DFT results

## CaMgNH in I41md
PBE results
softest optical mode frequency at q = 0 (negative if unstable): 46.06 cm^-1
ε∞ (isotropic average): 6.004
directionally averaged long-wavelength refractive index: 2.450